Formula; Symmetry; Theory; Result
hexagonal vanadium digermanide; P6222; DFT-LDA; atomic volume 13.9 Å³ per atom
monoclinic Ir3Ru2NiSc6; C2/m; DFT (r2SCAN); "N(E) within ~0.4 eV of E_F 0.327 states/eV per atom; frequency of the highest optical mode at Γ in the computed cell 294.8 cm-1; energy relative to the composition-weighted average of Sc2RuIr and Sc2NiIr in their P4/mmm forms -22.69 meV/atom"